First-principles data

compound & space group & case & theory & remark & calculated band gap [eV] & expt. \\
\hline
monoclinic magnesium metasilicate (MgSiO$_3$) & C2/m & - & mBJ & - & 6.37 & MgSiO3 (enstatite, Pbca): band gap 8.8 eV (300 K, normal-incidence specular reflectance) \\
orthorhombic Co$_2$Ni$_3$Si$_{10}$ & Immm & - & AM05 & - & 0.00 & - \\
monoclinic GaSb$_3$Se$_4$Te$_2$ & Cm & - & r2SCAN+D4 & - & 0.18 & - \\
Ga3As2Sb & Imm2 & (100) surface, 4.1 Å film & HSE06@PBE & - & 2.00 & - \\
tetragonal AsGa$_3$P$_2$ & I-4m2 & (100) surface plane, t$_{film}$ = 5.8 Å & HSE06@PBE & - & 0.85 & - \\
trigonal GeSeSn$_2$Te$_2$ & P3m1 & (11-20) surface plane, t$_{film}$ = 8.7 Å & SCAN & - & 0.80 & - \\
monoclinic C$_2$NbTa & C2/m & - & DFT-r2SCAN & - & 0.00 & - \\
tetragonal hafnium zirconate (HfZrO$_4$) & I4$_1$/a & (110) surface plane, t$_{film}$ = 5.4 Å & PBE0@PBE & - & 5.49 & - \\
tetragonal lithium calcium orthosilicate (Li$_2$CaSiO$_4$) & I-42m & (100) surface plane, t$_{film}$ = 10.1 Å & DFT (LDA) & doubtful: the cell may not be fully relaxed & 3.80 & - \\
Nb & - & (001) film, about 10 Å thick, with Ag for the outermost Nb & DFT-PBEsol & - & 0.00 & - \\
ScAlO3 & R3c & (11-20) surface, 10.1 Å film & DFT-PBEsol & - & 3.90 & - \\
W2MoS5Se & Cm & - & DFT-PBE & - & 0.85 & - \\
Mg2Cd2ZnHgTe6 & C2 & - & DFT-r2SCAN & - & 1.36 & - \\
tetragonal S$_2$Sc$_2$Se & I-4m2 & (100) surface plane, t$_{film}$ = 5.7 Å & DFT-PBEsol & doubtful: the gap is so narrow that the bands may be crossed or inverted & 0.02 & - \\
monoclinic S$_3$SeSnTa & Pm & freestanding sheet, number of layers: 2 & DFT-PBE & - & 0.00 & - \\
orthorhombic As$_2$GaIn$_2$N & Imm2 & (100) surface plane, t$_{film}$ = 5.9 Å & WC & - & 0.68 & - \\